## Zr2SiGe (space group Pmn21), (100) face, t_film = 9.6 Å
DFT-PBEsol results
E_vac − E_F: 3.6 eV

## CaSiTe3 (space group R3m), sheet, 1 monolayer
rev-vdW-DF2 results
remark: doubtful
E_vac − E_F: 5.0 eV

## YCI, bromine-on-iodine substitution (BrI) in a sheet, 1 in every 8 substituted
AM05 results
E_vac − E_F: 4.3 eV

## ZrPtSi (space group F-43m), (110) face, t_film = 6.4 Å
DFT (LDA) results
E_vac − E_F: 3.8 eV

## Pt2Mo-type MoNi2, (110) face, t_film = 6.3 Å
DFT-PBEsol results
E_vac − E_F: 5.0 eV

## Al2Ni (space group P-3m1), (11-20) face, t_film = 7.0 Å
DFT-PBE results
E_vac − E_F: 4.2 eV

## alpha-LiBi, (110) face, t_film = 4.7 Å
DFT-PBEsol results
E_vac − E_F: 3.5 eV

## Pd4Se (space group P-421c), (001) face, t_film = 5.6 Å
DFT (LDA) results
E_vac − E_F: 5.2 eV